Simulation summary

A Fe-on-In substitution in bixbyite indium oxide in Ia-3 (charge +1, spin 2, on the In site with 6 O at a mean 2.19 Å, about C2 symmetry, nucleus: In with 6 O at 2.16 to 2.32 Å, 3.81 Å from the atom with the most spin, mean of 2 alike) was studied in hybrid DFT (HSE06) (remark: the isotropic part lacks core polarization), where its smallest-magnitude principal value of the ¹¹⁵In hyperfine tensor equals 10.2 MHz, its A(¹¹⁵In) principal value (second largest in magnitude) equals 10.4 MHz and its principal ¹¹⁵In hyperfine coupling constant of largest magnitude equals 11.9 MHz.